Calculated properties

orthorhombic BeHgZnSe$_{3}$ (space group #44)
functional: r2SCAN
theoretical smallest direct gap: 1.159 eV